Calculated properties

Calculations on AuCu3-type YSn3(110) surface with r²SCAN yield a work function of 3.7 eV. With r²SCAN, we obtain for cubic Ti3Al2O(211) surface (space group P4_132, No. 213) a work function of 3.7 eV. With r²SCAN, we obtain for orthorhombic Sc3Ni2Al4(110) surface (space group Cmcm, No. 63) a work function of 3.9 eV. With r²SCAN+D4, we obtain for monoclinic Th2CI3(40-3) surface (space group C2/m, No. 12) a work function of 3.6 eV.